Crystal; Space group; Case; Method; Remark; Result; experimental value
Au₄AgCu₂; Pbam; neutral antisite Ag on the Cu sublattice, 28-atom cell, from the pure elements; r2SCAN; -; E_f 0.18 eV; -
Ca₂AgIn; Fm3̄m; neutral antisite In on the Ag sublattice, 32-atom cell, from the pure elements; BEEF-vdW; doubtful: it includes the strain energy of another functional's geometry; E_f -0.27 eV; -
Sc₂Rh₅P₂; P4/mmm; neutral B at an interstitial site, 36-atom cell; HSE06; -; electronic DOS in a window of about ±0.4 eV centered on the Fermi energy 0.344 states/eV per atom; -
(100) AgSO₄ surface; I4̄; 8.8 Å film; LDA; -; E_surf 0.31 J m⁻²; -
Mg₂Cd₂S₃Se; Cmmm; neutral Se-site vacancy, 32-atom cell, from the pure elements; PET-OMAD-S+D3(BJ) (machine-learned potential); -; E_f 2.83 eV; -
Sc₆As₃Sb₂Bi; C2/m; -; r2SCAN; -; mean nearest-neighbour (NN) distance of arsenic for a coordination number of 6 2.766 Å; -
Ba₃MoO₆; C2/m; -; BEEF-vdW; -; reciprocal of the direction-averaged inverse hole effective mass 1.955 m_e; -
AgNCO; P21/m; As substituting for C, 1 in 8; r2SCAN+D3(BJ); -; "⟨dNN⟩ (dopant site, 2-fold coordination) 1.714 Å; volume change per atom 1.527 %"; -
(100) CdHg₂SSe₂ surface; Cmc2₁; 6.4 Å film; PBEsol; -; ionisation energy 5.81 eV; -
Mg3Y3Cu2Ga; P-62m; -; PET-OMat-S (machine-learned potential); -; formation energy per atom -0.27 eV per atom; -
(101̄1) Li₄CaSb₂ surface; R3̄m; 7.9 Å film; HSE06; -; ionisation energy 2.83 eV; -
(112̄0) Ru₂CoNi surface; P6̄m2; 6.5 Å film; PBEsol; -; "electronic DOS in a window of about ±0.2 eV centered on the Fermi energy 1.505 states/eV per atom; electron spin polarization in an energy window around EF 6.44 %; largest single-site spin moment (m_max) 1.635 Bohr magnetons"; -
NbMo₃S₄Se₄; -; free-standing 2D crystal; TASK; -; electronic DOS in a window of about ±0.4 eV centered on the Fermi energy 0.269 states/eV per atom; -
Li₂ReBr₆; P3̄1m; -; r2SCAN; "not the ground state; doubtful"; CBM effective mass 2.30 m_e; -
ordered Ba₀.₅Sr₀.₅Ir; Pmc2₁; -; r2SCAN; -; average volume per atom 29.3 Å^3/atom; -
cooperite (PtS); -; Re substituting for Pt, 1 in 16; HSE06; doubtful: the cell's symmetry or starting geometry may have kept it from a lower structure; "calculated widest band gap in the vicinity of the Fermi level 0.429 eV; calculated energy gap between occupied and unoccupied states 0.290 eV; net spin magnetisation per cell 3 Bohr magnetons; largest single-site spin moment (m_max) 1.934 Bohr magnetons"; undoped PtS (P42/mmc): band gap 0.64 eV (thermal gap)
SnSSe; C2/c; free-standing 2D crystal, 3 layers; r2SCAN+D3(BJ); -; EA 5.22 eV; -
(001) orthorhombic BiMnO₃ surface; -; 5.4 Å film; HSE06; -; EA 3.38 eV; -
(112̄0) WTiSiC₃ surface; P3m1; 9.5 Å film; r2SCAN; -; "mean nearest-neighbor separation 1.919 Å; geometric slab thickness excluding atomic radii 8.164 Å; shortest interatomic distance 1.775 Å"; -
InAl₅As₃Sb₃; P3m1; -; LDA; -; "calculated widest band gap in the vicinity of the Fermi level 0.221 eV; calculated energy gap between occupied and unoccupied states 0.221 eV"; -
(112̄0) CuZnOS surface; P3m1; 6.6 Å film; LDA; -; work function 5.98 eV; -
(100) AlBN₂ surface; P4̄m2; 7.0 Å film; TASK; -; EA 1.99 eV; -
(110) Rb₂TaF₂Br₄ surface; C2/m; 17.8 Å film; r2SCAN; -; E_surf 0.07 J m⁻²; -
Pt₂SnBi; Pmmn; -; WC; -; electronic DOS in a window of about ±0.2 eV centered on the Fermi energy 0.441 states/eV per atom; -